When an Ag substitutional on Zn (site 1 of 3) in monoclinic Mg2Zn5O7 (#12) (1/15 substitution) is calculated with DFT (PBEsol), the substitution energy is 3.55 eV.
We ran BEEF-vdW on a Co substitutional on Fe in cubic Hf2FeIr (#225) (1/8 substitution) (remark: doubtful: it includes the strain energy of another functional's geometry) and found that its substitution energy is -0.12 eV.